MACE-MPA-0 (machine-learned potential) predicts that Te on the I site in SrHOI (space group P6_3mc) (1 out of 8) has a substitutional energy of 1.91 eV.